Calculations on a Zn atom (neighbours O at 1.94, 1.96 and 1.98 Å; H at 1.79 Å; nearest metal Zn at 2.81 Å; 1.79 Å from the defect) at interstitial H (charge 0; as H on metal; nearest metals Zn at 1.8 Å, Zn at 1.8 Å, Ga at 3.1 Å, In at 3.1 Å and Zn at 3.2 Å) in amorphous multicomponent oxide with In, Ga and Zn cations in a mole ratio of 1:1:4 with HSE06 on r2SCAN geometries (remark: a learned potential made the glass; the structure isn't a minimum in HSE06; this form is never the stable one in HSE06) yield a s contribution to the local spin moment in the PAW sphere of -0.008 electrons, a p-orbital spin population in the atom's PAW sphere of 0.009 electrons and a d-orbital spin population in the atom's PAW sphere of 0.036 electrons.
With r2SCAN+rVV10, we obtain for BCl3 adsorbed on a-Si2N2O surface with 1.7 NH2 nm⁻², 3.4 OH nm⁻² and 3.4 NH nm⁻² (1.18 nm² surface unit cell) (remark: includes a surface proton's move; one patch of a glass that a learned potential made; the slab has a lower form) a change in surface dipole moment per simulation cell upon adsorption (positive when its positive end faces outward) of -0.54 e Å, a ZPE correction to the adsorption energy of 0.09 eV and a harmonic-limit adsorption entropy at 250 °C, 1 bar of -187 J/(mol K).
Calculations on La4C2Br5 (Immm, #71) (r2SCAN-relaxed structure, a < b < c) with r2SCAN+SOC (remark: without dispersion, so weakly bound layers or chains may lie too far apart) yield an average carrier speed at the Fermi level of 4.33 ×10⁵ m/s.
With r2SCAN+rVV10, we obtain for antipolar orthorhombic (Pbca) Hf0.5Zr0.5O2 co-doped with 12.5 cat.% In and 12.5 cat.% Ta (zero stress, one Hf12Zr12In4Ta4O64 special quasirandom structure (SQS)) (remark: not checked against measurements) a ΔE vs. Pca2_1 of -15.7 meV per formula unit.